First-principles data

decomposition of *HCOOH to *HCO and *OH on CH2CHCH2-modified Ir(111) (CH2CHCH2 coverage 2.9 nm⁻²), cell cross-section 1.03 nm^2 by optB88-vdW//rev-vdW-DF2 (remark: the same calculation in rev-vdW-DF2 missed its lab check on clean surfaces' barriers) -> activation barrier from the adsorbed reactant 0.39 eV, reverse activation barrier from the separately adsorbed products 0.38 eV, energy of the transition state less that on the clean surface, both relative to the gas 0.07 eV